Simulation summary

Compound & Symmetry & System & Method & Computed bandgap [eV] \\
\hline
BaCuZn2 & #63 & (100) plane strained biaxially by +3% & r²SCAN-L & 0.00 \\
ordered Cd0.5Hg0.25Zn0.25S & #6 & biaxially strained by +3% in the (001) plane, cell otherwise fixed & r²SCAN & 1.03 \\
MnPtCu2 & P4/mmm & at 7.5 GPa & mTASK & 0.00 \\
PdSi2Zr2 & #71 & at p = 3 GPa & GGA-PBEsol & 0.00 \\
BaIrRhSn2 & #119 & (100) plane strained biaxially by +1.2% & r²SCAN & 0.00 \\
Au2HgS3SiTe & #8 & - & HSE & 0.63 \\
Al5Ni2Ta & #139 & - & SCAN+rVV10 & 0.00 \\
CuSi & #71 & - & HSE & 0.00 \\